Calculated properties

Q: What does GLLB-SC give for zinc-blende GaP in F4̄3m (+1.2% biaxial strain in the (001) plane)?
A: The electron effective mass m* is 0.32 m0.
Experimentally, unstrained GaP (F-43m) has an electron mass of 0.35 m_e (298 K).

Task: estimate the non-SCC DFTB+LJ (tight binding) result for h-BN in P63/mmc (+0.8% uniaxial strain along [1-100]).
Answer: electron effective mass m* 0.58 m0

Task: estimate the r²SCAN result for orthorhombic Y₃BiO₄Se₂ in Amm2 (+1% biaxial strain in the (010) plane, other dimensions held).
Answer: electron effective mass m* 0.95 m0

Task: estimate the GGA-PBEsol result for 6H-SiC in P63mc (+1.6% biaxial strain in the (0001) plane).
Answer: electron effective mass m* 0.45 m0
As measured, unstrained SiC (6H, P63mc) has an electron mass of 0.61 m_e.

Task: estimate the GGA-PBEsol result for tetragonal CaScGaC₂ in P4̄m2.
Answer: electron effective mass m* 1.15 m0

Task: estimate the AM05 result for monoclinic SnGe₃Si₂N₈ in Pm (+1.5% biaxial strain in the (001) plane).
Answer: electron effective mass m* 0.32 m0

Task: estimate the r2SCAN+rVV10 result for rhombohedral HfSi₂N₄ in R3m.
Answer: electron effective mass m* 0.31 m0

Task: estimate the GGA-PBE result for tetragonal ordered NaCl₀.₇₅Br₀.₂₅ in I4/mmm.
Answer: electron effective mass m* 0.38 m0

Q: What does GGA-PBEsol give for cubic SrCaHfPbO₆ in F4̄3m?
A: The electron effective mass m* is 0.31 m0.

Q: What does vdW-DF-C09 give for Li2SrNb2O7 in I4/mmm (+3% biaxial strain in the (001) plane)?
A: The electron effective mass m* is 0.42 m0.

Task: estimate the LDA result for orthorhombic PbZrO₃ in Amm2.
Answer: electron effective mass m* 0.33 m0

Task: estimate the GGA-PBE result for tetragonal KMgSb in P4/nmm (-4.5% biaxial strain in the (110) plane, other dimensions held).
Answer: electron effective mass m* 0.28 m0

Task: estimate the LDA result for rhombohedral Sb₃AsSe₃ in R3m (-2.4% uniaxial strain along [1-100]) (remark: doubtful).
Answer: electron effective mass m* 1.48 m0

Q: What does GGA-PBE give for ZnSnO3 in C2/m (at 3 GPa) (remark: doubtful: the differences between the cells may be largely numerical noise or rounding)?
A: The electron effective mass m* is 0.17 m0.

Q: What does GGA-PBEsol give for monoclinic CdPbSi₂O₇ in C2?
A: The electron effective mass m* is 0.37 m0.

Q: What does GGA-PBE give for rhombohedral NaInF₄ in R3̄m?
A: The electron effective mass m* is 0.56 m0.